Calculated properties

Q: What does GW (G₀W₀@HSE06) give for Be4SO7 (space group F-43m)?
A: The computed E_g (direct) is 4.059 eV.

Q: What does HISS give for Ga7As4Sb3 (space group R3m) (at 4 GPa)?
A: The computed E_g (direct) is 0.801 eV.

Task: estimate the DFT-HSE06 result for ScAlPAs (space group R3m) (+0.5% biaxial strain in the (11-20) plane).
Answer: computed E_g (direct) 2.199 eV

Q: What does r2SCAN+rVV10 give for 4H-ZnS (space group P63mc)?
A: The computed E_g (direct) is 2.699 eV.
In experiments on ZnS (P63mc), the band gap is 3.85 eV (4H).

Task: estimate the TASK result for InGaB3N5 (space group Cm).
Answer: computed E_g (direct) 3.128 eV

Task: estimate the DFT (LDA) result for YSeO3F (space group P2_1/m) (+1.5% uniaxial strain along [100]).
Answer: computed E_g (direct) 4.082 eV

Q: What does DFT-HSE06 give for CsRbSn2O3 (space group C2) (on the lattice of CsKSn2O3)?
A: The computed E_g (direct) is 2.111 eV.

Task: estimate the WC result for Li4NCl (space group R-3m) (-0.5% biaxial strain in the (0001) plane).
Answer: computed E_g (direct) 1.939 eV